Computed values

Q: What does r2SCAN+rVV10 give for Be3BaSe4 (No. 12)?
A: The heat of formation is -1.2 eV/atom.

Measurements on Sr3(PO4)2 (R-3m) find a formation enthalpy of -4129 kJ/mol (298 K).
Task: estimate the r2SCAN meta-GGA result for α-strontium phosphate (No. 166).
Answer: heat of formation -3.2 eV/atom

Q: What does GGA-PBEsol give for Al6Sr (No. 65)?
A: The heat of formation is -0.1 eV/atom.

Q: What does r2SCAN meta-GGA give for calcium zirconium sulfide (No. 148)?
A: The heat of formation is -2.0 eV/atom.